First-principles data

Within r2SCAN+SOC, a (110)-oriented surface of AuPdSc₂ (P4/mmm) (slab thickness = 4.7 Å) is found to have a density of states within about 0.2 eV of the Fermi level of 0.820 states/eV per atom.
Au substituting for Hg in AgHg2AlTe4 (I-42m) (1 in 8) was studied in PBEsol, where its substitution energy equals 0.6 eV.